Calculated properties

Calculations on PtAu2AgIn2 in #160 (P = 6 GPa) with DFT (r2SCAN) yield a change in volume of -5.228 %. Calculations on PbB2ZrO6 in #148 (P = 8 GPa) with hybrid DFT (HSE06) yield a change in volume of -6.585 %. With hybrid DFT (HSE06), we obtain for PbCd2SeTe2 in #156 (P = 2 GPa) a change in volume of -4.978 %. With HSE06+D3, we obtain for HfTi2SnS8 in #156 (P = 2 GPa) a change in volume of -6.489 %. Calculations on MgHg2Be2Te5 in #160 (P = 2 GPa) with DFT (r2SCAN) yield a change in volume of -4.039 %. With DFT (r2SCAN), we obtain for TaMoN in P4/nmm (at 3 GPa) a change in volume of -0.922 %. With DFT (PBEsol), we obtain for zinc telluride in #194 (P = 6 GPa) a change in volume of -10.67 %. With rVV10, we obtain for C3H6S in #14 (P = 3 GPa) a change in volume of -15.95 %.